Calculated properties

formula, system, theory, remark, Bader charge of Re at its equilibrium site [e], volume enclosed by the zero-flux surfaces around Re at its equilibrium site [Å^3], μ(Re) at the equilibrium site [μ_B], relaxed NN distance around Re [Å]
Re atom dissolved interstitially in amorphous W4N, "relaxed from the largest voids, mean over sites", DFT (r2SCAN), a learned potential made the glass, -0.38, 16.7, 0, 2.20